Computed values

formula, case, functional, remark, aluminum 2p3/2 core-electron binding energy shift (ΔCEBE) from the same level in the substrate [eV]
clean α-Al2O3(0001), "surface Al atom (bonded to 3 O, and to O of the adsorbate; 0.3 Å above the adsorbate-free surface's top heavy atom) beside intact adsorbed acetylacetone (enol), adsorbed at an areal density of 0.73/nm²", HSE06 ΔSCF on r2SCAN+rVV10 geometries, "at best metastable, as a reacted form is lower", 0.00